Computed values

Formula & System & Method & Remark & Result \\
\hline
a shorted capacitor of wurtzite Al0.67Sc0.33N (0001) between Pt(111) electrodes & 8 cation planes thick, ordered alloy with zigzag chains of the rarer cation, fcc Pt strained to fit the film, abrupt single-domain model, with 1/3 N added for each outermost cation at its top interface, polarized away from the top interface & r2SCAN+rVV10 & the same calculation in HSE06 missed its lab check & φ_Bn at the interface where P points from the electrode into the film 2.27 eV; electron Schottky barrier height with polarization pointing toward the interface 2.13 eV; p-type Schottky barrier with polarisation pointing away from the interface 1.02 eV; hole Schottky barrier height with polarization pointing toward the interface 1.15 eV \\
a shorted capacitor of monoclinic (P21/c) Hf0.5Zr0.5O2 (001) between Mo(110) electrodes & 8 cation planes thick, ordered alloy, clamped to the polar phase's lattice, twofold axis a along the polar phase's long axis, bcc Mo strained to fit the film, abrupt single-domain model & r2SCAN+rVV10 & the same calculation in HSE06 missed its lab check & two-interface average electron barrier Φ_e 1.06 eV; mean Schottky barrier for holes at the two interfaces 3.28 eV \\
polar Pca2_1 Hf0.5Zr0.5O2(001) slab between the (110) faces of two tungsten electrodes shorted together & 8 cation planes thick, ordered alloy, bcc W strained to fit the film, abrupt single-domain model, polarization counted from cubic fluorite, with 1/2 O added for each outermost cation at its top interface, polarized away from the top interface & HSE06 band edges on the r2SCAN+rVV10 line-up & this method missed its lab check & φ_Bn at the interface where P points from the electrode into the film 2.14 eV; electron Schottky barrier height with polarization pointing toward the interface 2.33 eV; p-type Schottky barrier with polarisation pointing away from the interface 3.63 eV; hole Schottky barrier height with polarization pointing toward the interface 3.44 eV \\
TiN/o-Hf0.5Zr0.5O2/TiN stack in short circuit ((001)-oriented Pca2_1 film, Ti-terminated (111) electrodes) & 8 cation planes thick, ordered alloy, rock-salt TiN strained to fit the film, abrupt single-domain model, polarization counted from cubic fluorite, with 1 O added for each outermost cation at its top interface, polarized away from the top interface & PBEsol with a finer k-mesh on r2SCAN+rVV10 geometries & the same calculation in HSE06 missed its lab check; the film became distorted at an interface & φ_Bn at the interface where P points from the electrode into the film 1.25 eV; electron Schottky barrier height with polarization pointing toward the interface 0.37 eV; p-type Schottky barrier with polarisation pointing away from the interface 2.74 eV; hole Schottky barrier height with polarization pointing toward the interface 3.62 eV \\
polar Pca2_1 Hf0.5Zr0.5O2(111) slab between the (0001) faces of two ruthenium electrodes shorted together & 6 cation planes thick, ordered alloy, hcp Ru strained to fit the film, abrupt single-domain model, polarization counted from cubic fluorite, with Nb in place of all the outermost cations and 1/2 O added for each outermost cation at its top interface, polarized toward the top interface & TASK on r2SCAN+rVV10 geometries & the same calculation in HSE06 missed its lab check; the film became distorted at an interface & φ_Bn at the interface where P points from the electrode into the film 2.31 eV; electron Schottky barrier height with polarization pointing toward the interface 2.19 eV; p-type Schottky barrier with polarisation pointing away from the interface 3.08 eV; hole Schottky barrier height with polarization pointing toward the interface 3.20 eV \\
parallel-plate capacitor of wurtzite-type Al0.67Sc0.33N(0001) with both Rh(110) plates grounded & 8 cation planes thick, ordered alloy with zigzag chains of the rarer cation, fcc Rh strained to fit the film, abrupt single-domain model & RPBE on r2SCAN+rVV10 geometries & the same calculation in HSE06 missed its lab check; the electrode is strained by up to 5.0% & φ_Bn at the interface where P points from the electrode into the film 1.71 eV; electron Schottky barrier height with polarization pointing toward the interface 0.85 eV; p-type Schottky barrier with polarisation pointing away from the interface 1.00 eV; hole Schottky barrier height with polarization pointing toward the interface 1.85 eV \\
a shorted capacitor of tetragonal (P4mm) BaTiO3 (001) between SrO-ended SrRuO3(001) electrodes & 17 cation planes thick, ending in TiO2, cubic perovskite SrRuO3 strained to fit the film, abrupt single-domain model, with Zr in place of all the outermost cations at its top interface, polarized away from the top interface & RPBE on r2SCAN+rVV10 geometries & the same calculation in HSE06 missed its lab check; a band edge is near the Fermi level in r2SCAN+rVV10, so carriers may spill into the film & φ_Bn at the interface where P points from the electrode into the film 0.69 eV; electron Schottky barrier height with polarization pointing toward the interface 0.13 eV; p-type Schottky barrier with polarisation pointing away from the interface 1.20 eV; hole Schottky barrier height with polarization pointing toward the interface 1.76 eV \\
TaC/o-ZrO2/TaC stack in short circuit ((001)-oriented Pca2_1 film, Ta-terminated (111) electrodes) & 8 cation planes thick, rock-salt TaC strained to fit the film, abrupt single-domain model, polarization counted from cubic fluorite & LDA on r2SCAN+rVV10 geometries & the same calculation in HSE06 missed its lab check & φ_Bn at the interface where P points from the electrode into the film 0.72 eV; electron Schottky barrier height with polarization pointing toward the interface 1.25 eV; p-type Schottky barrier with polarisation pointing away from the interface 3.10 eV; hole Schottky barrier height with polarization pointing toward the interface 2.58 eV \\
polar Pca2_1 HfO2(001) slab between the (111) faces of two silver electrodes shorted together & 8 cation planes thick, fcc Ag strained to fit the film, abrupt single-domain model, polarization counted from cubic fluorite & PBEsol on r2SCAN+rVV10 geometries & the same calculation in HSE06 missed its lab check & φ_Bn at the interface where P points from the electrode into the film 2.38 eV; electron Schottky barrier height with polarization pointing toward the interface 2.00 eV; p-type Schottky barrier with polarisation pointing away from the interface 1.99 eV; hole Schottky barrier height with polarization pointing toward the interface 2.37 eV \\
short-circuited capacitor of orthorhombic Pca2_1 Hf0.5Zr0.5O2(001) with TaN(001) electrodes & 8 cation planes thick, ordered alloy, rock-salt TaN strained to fit the film, abrupt single-domain model, polarization counted from cubic fluorite & PBEsol on r2SCAN+rVV10 geometries & the same calculation in HSE06 missed its lab check; the electrode is strained by up to 6.9% & φ_Bn at the interface where P points from the electrode into the film 1.18 eV; electron Schottky barrier height with polarization pointing toward the interface 0.92 eV; p-type Schottky barrier with polarisation pointing away from the interface 2.86 eV; hole Schottky barrier height with polarization pointing toward the interface 3.12 eV \\
polar Pca2_1 ZrO2(001) slab between the (111) faces of two copper electrodes shorted together & 8 cation planes thick, fcc Cu strained to fit the film, abrupt single-domain model, polarization counted from cubic fluorite & PBEsol on r2SCAN+rVV10 geometries & the same calculation in HSE06 missed its lab check & φ_Bn at the interface where P points from the electrode into the film 1.70 eV; electron Schottky barrier height with polarization pointing toward the interface 1.99 eV; p-type Schottky barrier with polarisation pointing away from the interface 2.14 eV; hole Schottky barrier height with polarization pointing toward the interface 1.85 eV \\
shorted parallel-plate capacitor made of (0001)-oriented WZ ZnO and (111)-oriented, silicon-terminated NiSi2 electrodes & 8 cation planes thick, fluorite-type NiSi2 strained to fit the film, abrupt single-domain model & PBEsol on r2SCAN+rVV10 geometries & the same calculation in HSE06 missed its lab check; carriers spilled into the film in r2SCAN+rVV10, so barriers and fields reflect a pinned band edge, not the interface & φ_Bn at the interface where P points from the electrode into the film -0.74 eV; electron Schottky barrier height with polarization pointing toward the interface -0.25 eV; p-type Schottky barrier with polarisation pointing away from the interface 1.45 eV; hole Schottky barrier height with polarization pointing toward the interface 0.96 eV \\
SrMoO3/t-KNbO3 (P4mm)/SrMoO3 (001) junction with SrO-terminated electrodes at zero bias (short circuit) & 17 cation planes thick, ending in NbO2, cubic perovskite SrMoO3 strained to fit the film, abrupt single-domain model & RPBE on r2SCAN+rVV10 geometries & the same calculation in HSE06 missed its lab check; sensitive to the k-mesh; carriers spilled into the film in r2SCAN+rVV10, so barriers and fields reflect a pinned band edge, not the interface; rough, as the potential in the film isn't linear & φ_Bn at the interface where P points from the electrode into the film -0.39 eV; electron Schottky barrier height with polarization pointing toward the interface -0.40 eV; p-type Schottky barrier with polarisation pointing away from the interface 2.01 eV; hole Schottky barrier height with polarization pointing toward the interface 2.02 eV \\
tetragonal BaTiO3(001) thin film (space group P4mm) with platinum (001) top and bottom electrodes shorted together & 13 cation planes thick, ending in BaO, fcc Pt strained to fit the film, abrupt single-domain model & PBEsol on r2SCAN+rVV10 geometries & the same calculation in HSE06 missed its lab check & φ_Bn at the interface where P points from the electrode into the film 0.46 eV; electron Schottky barrier height with polarization pointing toward the interface 0.84 eV; p-type Schottky barrier with polarisation pointing away from the interface 1.37 eV; hole Schottky barrier height with polarization pointing toward the interface 1.00 eV \\
wurtzite-type AlN(0001) layer contacted on both sides by grounded WSi2(110) electrodes & 8 cation planes thick, tetragonal WSi2 strained to fit the film, abrupt single-domain model & PBEsol with a finer k-mesh on r2SCAN+rVV10 geometries & the same calculation in HSE06 missed its lab check; an electrode reconstructed & φ_Bn at the interface where P points from the electrode into the film 2.21 eV; electron Schottky barrier height with polarization pointing toward the interface 2.53 eV; p-type Schottky barrier with polarisation pointing away from the interface 2.01 eV; hole Schottky barrier height with polarization pointing toward the interface 1.70 eV \\
polar Pca2_1 Hf0.5Zr0.5O2(001) slab between the (111) faces of two iridium electrodes shorted together & 8 cation planes thick, ordered alloy, fcc Ir strained to fit the film, abrupt single-domain model, polarization counted from cubic fluorite & HSE06 band edges on the r2SCAN+rVV10 line-up & this method missed its lab check; the electrode is strained by up to 6.7% & φ_Bn at the interface where P points from the electrode into the film 3.29 eV; electron Schottky barrier height with polarization pointing toward the interface 3.40 eV; p-type Schottky barrier with polarisation pointing away from the interface 2.51 eV; hole Schottky barrier height with polarization pointing toward the interface 2.40 eV \\
a shorted capacitor of wurtzite GaN (0001) between Ti(0001) electrodes & 8 cation planes thick, hcp Ti strained to fit the film, single domain & RPBE on r2SCAN+rVV10 geometries & the same calculation in HSE06 missed its lab check; an electrode reconstructed; an interface reacted; carriers spilled into the film in r2SCAN+rVV10, so barriers and fields reflect a pinned band edge, not the interface; in GaN, electron barriers came out too high and hole barriers too low & φ_Bn at the interface where P points from the electrode into the film -0.14 eV; electron Schottky barrier height with polarization pointing toward the interface 1.06 eV; p-type Schottky barrier with polarisation pointing away from the interface 2.12 eV; hole Schottky barrier height with polarization pointing toward the interface 0.93 eV \\
a shorted capacitor of tetragonal (P4mm) KNbO3 (001) between Ag(001) electrodes & 17 cation planes thick, ending in NbO2, fcc Ag strained to fit the film, abrupt single-domain model, polarity named as it started & spin-polarized r2SCAN+rVV10 on geometries relaxed without spin & the same calculation in HSE06 missed its lab check; the film lost most of its polarization as it relaxed; sensitive to the k-mesh; carriers spilled into the film in r2SCAN+rVV10, so barriers and fields reflect a pinned band edge, not the interface; rough, as the potential in the film isn't linear & φ_Bn at the interface where P points from the electrode into the film -0.47 eV; electron Schottky barrier height with polarization pointing toward the interface -0.42 eV; p-type Schottky barrier with polarisation pointing away from the interface 2.41 eV; hole Schottky barrier height with polarization pointing toward the interface 2.37 eV \\
(001)-oriented ferroelectric KNbO3 film (P4mm) sandwiched between short-circuited iridium-terminated IrAl(001) electrodes & 17 cation planes thick, ending in NbO2, CsCl-type IrAl strained to fit the film, abrupt single-domain model & r2SCAN+rVV10 & the same calculation in HSE06 missed its lab check; the electrode is strained by up to 6.1%; sensitive to the k-mesh; carriers spilled into the film in r2SCAN+rVV10, so barriers and fields reflect a pinned band edge, not the interface & φ_Bn at the interface where P points from the electrode into the film 0.12 eV; electron Schottky barrier height with polarization pointing toward the interface -0.53 eV; p-type Schottky barrier with polarisation pointing away from the interface 1.86 eV; hole Schottky barrier height with polarization pointing toward the interface 2.51 eV \\
parallel-plate capacitor of wurtzite-type Al0.67Sc0.33N(0001) with both Al(111) plates grounded & 8 cation planes thick, ordered alloy with zigzag chains of the rarer cation, fcc Al strained to fit the film, abrupt single-domain model, with 1/3 O added for each outermost cation at its top interface, polarized toward the top interface & r2SCAN+rVV10 & the same calculation in HSE06 missed its lab check; an electrode reconstructed & φ_Bn at the interface where P points from the electrode into the film 0.90 eV; electron Schottky barrier height with polarization pointing toward the interface 0.77 eV; p-type Schottky barrier with polarisation pointing away from the interface 2.39 eV; hole Schottky barrier height with polarization pointing toward the interface 2.52 eV \\
shorted metal/Al0.75Sc0.25N/metal structure ((0001)-oriented wurtzite film, Hf(0001) electrodes) & 8 cation planes thick, ordered alloy with zigzag chains of the rarer cation, hcp Hf strained to fit the film, single domain & TASK on r2SCAN+rVV10 geometries & the same calculation in HSE06 missed its lab check; an interface reacted & φ_Bn at the interface where P points from the electrode into the film 1.32 eV; electron Schottky barrier height with polarization pointing toward the interface 2.19 eV; p-type Schottky barrier with polarisation pointing away from the interface 3.51 eV; hole Schottky barrier height with polarization pointing toward the interface 2.64 eV \\
WN/o-HfO2/WN stack in short circuit ((111)-oriented Pca2_1 film, W-terminated (0001) electrodes) & 6 cation planes thick, NiAs-type WN strained to fit the film, abrupt single-domain model, polarization counted from cubic fluorite & LDA on r2SCAN+rVV10 geometries & the same calculation in HSE06 missed its lab check; the electrode is strained by up to 5.0% & φ_Bn at the interface where P points from the electrode into the film 1.31 eV; electron Schottky barrier height with polarization pointing toward the interface 1.96 eV; p-type Schottky barrier with polarisation pointing away from the interface 2.97 eV; hole Schottky barrier height with polarization pointing toward the interface 2.31 eV \\
parallel-plate capacitor of wurtzite-type Al0.86Sc0.14N(0001) with both Cu(111) plates grounded & 8 cation planes thick, ordered alloy with zigzag chains of the rarer cation, fcc Cu strained to fit the film, abrupt single-domain model & r2SCAN+rVV10 & the same calculation in HSE06 missed its lab check & φ_Bn at the interface where P points from the electrode into the film 2.04 eV; electron Schottky barrier height with polarization pointing toward the interface 1.94 eV; p-type Schottky barrier with polarisation pointing away from the interface 1.81 eV; hole Schottky barrier height with polarization pointing toward the interface 1.91 eV \\
polar o-phase (Pca21) ZrO2 (111) layer between two grounded V-terminated VN (111) contacts & 6 cation planes thick, rock-salt VN strained to fit the film, abrupt single-domain model, polarization counted from cubic fluorite & PBEsol with a finer k-mesh on r2SCAN+rVV10 geometries & the same calculation in HSE06 missed its lab check; the electrode is strained by up to 6.5%; an electrode reconstructed; the film became distorted at an interface & φ_Bn at the interface where P points from the electrode into the film 0.59 eV; electron Schottky barrier height with polarization pointing toward the interface 0.85 eV; p-type Schottky barrier with polarisation pointing away from the interface 3.22 eV; hole Schottky barrier height with polarization pointing toward the interface 2.95 eV \\